Simulation summary

the aqueous cleavage of the Si-N bond of Si(NH2)2-NH in the ring Si(NH2)2NH(SiH2NH) (a cluster model of silicon nitride) by F⁻, 3 further explicit waters, etchant at 1 mol/L, associative path
functional: r2SCAN-D4/SMD//B3LYP-D4
remark: this method missed its lab check
Gibbs energy of the reactant complex relative to the separated reactants (25 °C): 27.3 kJ/mol
Gibbs energy of the first transition state relative to the separated reactants (Si-F forms, 25 °C): 49.5 kJ/mol
Gibbs energy of the first intermediate relative to the separated reactants (adduct, 25 °C): 13.4 kJ/mol
Gibbs energy of the second transition state relative to the separated reactants (H transfer, 25 °C): 14.8 kJ/mol
Gibbs energy of the second intermediate relative to the separated reactants (adduct, 25 °C): 11.5 kJ/mol
Gibbs energy of the product complex relative to the separated reactants (25 °C): -65.7 kJ/mol

anatase-type TiO₂ with O-site co-doping by 1 N and 1 F per 16 formula units, lowest arrangement found, stress-free, space group Pmm2, the ideal anatase cell's axes a ≤ b, single domain at 0 K and fixed strain
functional: DFT-LDA
remark: the same calculation in r2SCAN+rVV10 missed its lab check
permittivity between fields of ±1 MV/cm (along b): 52.1
polarization induced by 1 MV/cm (along b): 4.52 μC/cm²
energy density stored at 1 MV/cm (along b): 2.25 J/cm³